Computed values

We ran r²SCAN on a Zn atom (with a share of the trapped electrons; neighbours O at 1.99, 2.00 and 2.18 Å; nearest metal Ga at 2.51 Å; 1.81 Å from the defect) at an O vacancy (charge 0; the missing O was bonded to 1 In, 1 Ga and 2 Zn; nearest metals Ga at 1.7 Å, Zn at 1.8 Å, Zn at 2.3 Å, In at 2.4 Å and Zn at 3.2 Å) in amorphous InGaZnO4 (remark: a learned potential made the glass) and found that its sphere-projected s population difference for the same atom (defective minus defect-free) is 0.09.